| formula | space group | system | method | remark | specific surface energy [J/m2] |
|---|---|---|---|---|---|
| Ba8La(100) surface | I4/mmm, No. 139 | 6.3 Å thin film | r²SCAN+SOC | doubtful: it includes the strain energy of another functional's geometry | 0.40 |